DFT results

bare Ru(0001), bis(2,4-dimethylpentadienyl)ruthenium adsorbed on a full inhibitor layer of butanethiol (bound by BuSH → C4H9S* + ½ H2; 5.7 per nm²), less one molecule per cell,, 1.57 nm² cell / rev-vdW-DF2//r2SCAN+rVV10 (remark: not checked against measurements) / molecular adsorption energy, E(surface + molecule) − E(surface) − E(molecule) -0.58 eV
low-cristobalite SiO2(101) carrying 4.9 surface-bound NH2 species per nm², butanethiol adsorbed, 1.63 nm² surface unit cell / rev-vdW-DF2//r2SCAN+rVV10 (remark: not checked against measurements; the slab has a lower form; the surface is metastable, as it has a lower form) / molecular adsorption energy, E(surface + molecule) − E(surface) − E(molecule) -0.59 eV
W (110), bare, butylphosphonic acid adsorbed, 1.13 nm² surface unit cell / rev-vdW-DF2//r2SCAN+rVV10 (remark: this method missed its lab check on desorption) / molecular adsorption energy, E(surface + molecule) − E(surface) − E(molecule) -1.74 eV
amorphous Al2O3 film surface with an areal OH density of 7.2/nm², MoCl5 adsorbed, 1.11 nm² surface unit cell / HSE06-D3(BJ)//r2SCAN+rVV10 (remark: not checked against measurements; includes a rearrangement of the surface; one patch of a glass that a learned potential made; the reference surface relaxed to a lower form; the slab has a lower form) / molecular adsorption energy, E(surface + molecule) − E(surface) − E(molecule) -2.37 eV
β-Si3N4(0001) with surface group densities of 6.0 nm⁻² (OH) and 6.0 nm⁻² (NH), HfCl4 adsorbed, 1.50 nm² surface unit cell / rev-vdW-DF2//r2SCAN+rVV10 (remark: not checked against measurements; includes a surface proton's move; the slab has a lower form) / molecular adsorption energy, E(surface + molecule) − E(surface) − E(molecule) -1.25 eV